Computed values

| formula | theory | remark | result |
|---|---|---|---|
| a-Si₂₈.₆Ca₇.₁O₆₄.₃ | r²SCAN with HSE06's shift | a learned potential made the glass | calculated optical band gap (Tauc) 6.84 eV; index of refraction (n) for 633 nm light 1.528 |
| a-Al₁₆.₈Si₉.₈La₉.₄Ca₄.₉O₄₉N₁₀ | r²SCAN+rVV10 | a learned potential made the glass | ρ 3.948 g/cc; Young's modulus 105 GPa; mean cation coordination number 4.99; mean bond distance 2.097 Å; formation energy -2.98 eV atom⁻¹ |
| cobalt-hafnium metallic glass (87 at.% Co and 13 at.% Hf) | r2SCAN | a learned potential made the glass | ρ 10.18 g/cc; mean coordination number 12.6; mean bond distance 2.592 Å; formation energy -0.0115 eV atom⁻¹ |
| amorphous arsenic-selenium-sulfur (40 at.% As, 21.6 at.% Se and 38.4 at.% S) | r²SCAN+D3 | a learned potential made the glass | calculated band gap excluding tail states 1.95 eV |